First-principles data

* near-interface V_O–N defect at Al2O3 on the cation-terminated In0.5Ga0.5As(001) surface, 0.1 Å into the In0.5Ga0.5As from interface 1, the upper cation-terminated (001) face of In0.5Ga0.5As against Al2O3: HSE (remark: one site in one model; one charge is only metastable; includes a wider rearrangement of the stack; this method missed its lab check) ε(+1/0) − E_VBM, In0.5Ga0.5As 0.59 eV